DFT results

[r²SCAN] Sc2PdIn (P4/mmm): E_f = -0.73 eV atom⁻¹
[r²SCAN] orthorhombic TlFe₂S₂ (Cmcm): K0 = 47 GPa